- ordered Hg$_{0.75}$Zn$_{0.25}$S (P$\bar{4}$3m, #215), K in an interstitial position: a hydrogen-like model (on r2SCAN+rVV10's band mass) (remark: a hydrogen-like estimate) donor transition level below the conduction band minimum 0.00 eV, deepest defect energy level (above the VBM or below the CBM, whichever is closer) 0.00 eV
- Al4SiC4 (P63mc), interstitial Co: r2SCAN, against HSE06's band edges donor transition level below the conduction band minimum 0.85 eV, acceptor charge transition level referenced to the VBM 1.53 eV, deepest defect energy level (above the VBM or below the CBM, whichever is closer) 0.85 eV
- Zn$_{2}$SiO$_{4}$ phase IV, Zn-site Ag: r2SCAN, against HSE06's band edges donor transition level below the conduction band minimum 3.60 eV, acceptor charge transition level referenced to the VBM 2.36 eV, deepest defect energy level (above the VBM or below the CBM, whichever is closer) 2.29 eV
- In4 Se4 Sn1 (Pa$\bar{3}$, #205), H in an interstitial position: a hydrogen-like model (on r2SCAN's band mass) (remark: a hydrogen-like estimate) donor transition level below the conduction band minimum 0.01 eV, deepest defect energy level (above the VBM or below the CBM, whichever is closer) 0.01 eV
- Bi6 Ca4 O13 (Amm2, #38), I in an interstitial position: r2SCAN, against HSE06's band edges donor transition level below the conduction band minimum 1.46 eV, acceptor charge transition level referenced to the VBM 1.44 eV, deepest defect energy level (above the VBM or below the CBM, whichever is closer) 1.44 eV
- Ag2 Mg1 Si1 Te4 (I$\bar{4}$2m, #121), Te-site Sn: r2SCAN+rVV10, against HSE06's band edges donor transition level below the conduction band minimum 1.39 eV, acceptor charge transition level referenced to the VBM 1.36 eV, deepest defect energy level (above the VBM or below the CBM, whichever is closer) 0.07 eV
- Mo1 N2 (P$\bar{6}$m2, #187), N-site Cl: r2SCAN, against HSE06's band edges donor transition level below the conduction band minimum 0.49 eV, deepest defect energy level (above the VBM or below the CBM, whichever is closer) 0.57 eV
- Cu2 Mo1 O4 (Fddd, #70), Ni in an interstitial position: r2SCAN, against HSE06's band edges donor transition level below the conduction band minimum 1.25 eV, acceptor charge transition level referenced to the VBM 1.94 eV, deepest defect energy level (above the VBM or below the CBM, whichever is closer) 1.25 eV
- Ag2 Hg1 S3 Si1 Te1 (Cm, #8), Co in an interstitial position: r2SCAN+rVV10, against HSE06's band edges donor transition level below the conduction band minimum 0.40 eV, deepest defect energy level (above the VBM or below the CBM, whichever is closer) 0.40 eV
- Be1 Cd4 Te5 (I$\bar{4}$, #82), Te-site P: r2SCAN+rVV10, against HSE06's band edges donor transition level below the conduction band minimum 1.97 eV
- ordered Hg$_{0.2}$Cd$_{0.8}$S (R3m, #160), Cd-site Li: r2SCAN, against HSE06's band edges donor transition level below the conduction band minimum 1.20 eV, acceptor charge transition level referenced to the VBM 0.31 eV, deepest defect energy level (above the VBM or below the CBM, whichever is closer) 0.31 eV
- ordered BeSnAs$_{0.5}$P$_{1.5}$ (C2, #5), Zn in an interstitial position: r2SCAN, against HSE06's band edges donor transition level below the conduction band minimum 0.44 eV, deepest defect energy level (above the VBM or below the CBM, whichever is closer) 0.58 eV
- ordered LiTa$_{0.25}$Nb$_{0.75}$O$_{3}$ (R3, #146), Ta-site vanadium: r2SCAN, against HSE06's band edges donor transition level below the conduction band minimum 3.87 eV, acceptor charge transition level referenced to the VBM 3.54 eV, deepest defect energy level (above the VBM or below the CBM, whichever is closer) 1.50 eV, defect PL peak position 2.43 eV, classical energy barrier to non-radiative capture at the defect 1.33 eV
- Ca2 O3 Sr1 (P$\bar{3}$m1, #164), Na in an interstitial position: a hydrogen-like model (on r2SCAN's band mass) (remark: a hydrogen-like estimate) donor transition level below the conduction band minimum 0.03 eV, deepest defect energy level (above the VBM or below the CBM, whichever is closer) 0.03 eV
- Te1 Zn1 (P6$_{4}$22, #181), Te-site Pb: r2SCAN+rVV10, against HSE06's band edges donor transition level below the conduction band minimum 0.88 eV, acceptor charge transition level referenced to the VBM 0.74 eV, deepest defect energy level (above the VBM or below the CBM, whichever is closer) 0.69 eV
- cubic CdSe (F$\bar{4}$3m, #216), Na in an interstitial position: a hydrogen-like model (on r2SCAN's band mass) (remark: a hydrogen-like estimate) donor transition level below the conduction band minimum 0.01 eV, deepest defect energy level (above the VBM or below the CBM, whichever is closer) 0.01 eV